| compound | space group | theory | remark | result |
|---|---|---|---|---|
| B7P3As2Sb2 | R3m | r2SCAN | doubtful: the gap is so narrow that the bands may be inverted | hole conductivity effective mass (directional harmonic mean) 0.332 m_e |
| Al5P3As2 | C2 | PBEsol | - | hole conductivity effective mass (directional harmonic mean) 0.303 m_e; Hill-averaged shear modulus GH 43.18 GPa; Young's modulus (Voigt–Reuss–Hill average) 110.0 GPa; Hill-averaged Poisson ratio 0.273; calculated Vickers hardness (empirical relation) 6.521 GPa |